Simulation summary

PBEsol run on hexagonal Zr3As (space group P63/mmc) finished: ΔE_f = -0.45 eV/atom
PBE run on SmMn2Ni4Ge4 (space group I-42m) finished: ΔE_f = -0.30 eV/atom
MACE-MPA-0 (machine-learned potential) run on RuNiCl6, nanosheet, in-plane ε_xx = ε_yy = +0.5% finished: lowest zone-centre optic mode frequency (negative when imaginary) = 94.63 cm⁻¹
PBEsol run on InGa2Al2Sb5 (space group Imm2), -1% biaxial strain in the (100) plane finished: strain energy per atom = 2.034 meV atom⁻¹, average in-plane stress (tensile positive) = -1.054 GPa
PBE run on B2 CoAl (space group Pm-3m) finished: mass density = 6.150 g cm⁻³, average nearest-neighbor distance = 2.470 Å, lattice parameter along the a axis = 2.852 Å, ⟨d⟩ from the Al site to its 8 NNs = 2.470 Å; vs expt.: density = 6.04 g/cm³, a = 2.86 Å (CsCl type)
PBE run on orthorhombic RuIr3Si8 (space group Cmmm) finished: mean density of states in a window of roughly ±0.4 eV centred on E_F = 0.430 states/eV per atom
PBE run on tetragonal Mn2FeZnC (space group P4/mmm), under uniaxial strain of +1.6% in the [001] direction, other dimensions fixed finished: mean density of states in a window of roughly ±0.2 eV centred on E_F = 0.743 states/eV per atom, degree of spin polarisation around E_F = -69.84 %, maximum spin magnetic moment on a single atom = 2.383 μ_B, σ (uniaxial, tension positive) = 5.427 GPa
SevenNet-l3i5+D3(BJ) (machine-learned potential) run on Pb3HfTi2O9 (space group Cmmm) finished: volume per atom = 12.9 A^3/atom
PBEsol run on cinnabar HgTe (space group P3121), P = 1 GPa finished: relative volume variation = -2.986 %
PBE+D3(BJ) run on In3GaSe4 (space group P3m1), -3% biaxial strain in the (0001) plane, other dimensions held finished: lowest zone-centre optic mode frequency (negative when imaginary) = 20.70 cm⁻¹
LDA run on orthorhombic Fe3NiB2 (space group Fmm2), -3% strain applied along the [001] axis finished: total magnetic moment per atom = 0.90 μ_B/atom
rev-vdW-DF2 run on tetragonal TaGe2 (space group I4/mmm), under uniaxial strain of +3% in the [100] direction, other dimensions fixed finished: lowest zone-centre optic mode frequency (negative when imaginary) = 139.1 cm⁻¹
MACE-MPA-0 (machine-learned potential) run on cubic Cr3AlN (space group Pm-3m) finished: lowest zone-centre optic mode frequency (negative when imaginary) = 79.78 cm⁻¹
PBE run on orthorhombic InGa4Sb5 (space group Imm2) finished: volume per atom = 31.3 A^3/atom
PET-MAD-S 1.6 (machine-learned potential) run on orthorhombic Pb2SbVO6 (space group Amm2) finished: lowest zone-centre optic mode frequency (negative when imaginary) = -30.79 cm⁻¹
PBE run on tetragonal MgZnO2 (space group P-4m2), (001)-plane biaxial strain: -1.2% finished: strain energy per atom = 1.119 meV atom⁻¹, average in-plane stress (tensile positive) = -1.284 GPa
GFN1-xTB (tight binding) run on trigonal MoSSe (space group P3m1) (remark: doubtful: it relaxed to a cell whose proportions differ from the given one's by over 8%) finished: m_e* = 0.80 m_0
LDA run on rhombohedral LiSbTe2 (space group R-3m) finished: ΔE_f = -0.46 eV/atom
r²SCAN+SOC run on trigonal In2BSb3 (space group P-3m1) finished: calculated band gap E_g = 0.00 eV
LDA run on CoFePtNi (space group Pmmm) finished: mean density of states in a window of roughly ±0.2 eV centred on E_F = 0.813 states/eV per atom, avg. Fermi velocity v_F = 3.294 10⁵ m/s, degree of spin polarisation around E_F = -23.20 %, maximum spin magnetic moment on a single atom = 2.671 μ_B
RPBE run on InGaPBi (space group P3m1) finished: calculated band gap E_g = 0.00 eV
PET-OMAD-S (machine-learned potential) run on Sc4GaN5 (space group R-3m) finished: compression modulus = 193 GPa
PBE+D3(BJ) run on trigonal MoVS4 (space group P-3m1), +1% strain applied along the [1-100] axis finished: volume per atom = 17.0 A^3/atom
PBEsol run on orthorhombic TiV3O8 (space group Cmmm) finished: mean density of states in a window of roughly ±0.4 eV centred on E_F = 0.477 states/eV per atom, degree of spin polarisation around E_F = 76.67 %, maximum spin magnetic moment on a single atom = 0.776 μ_B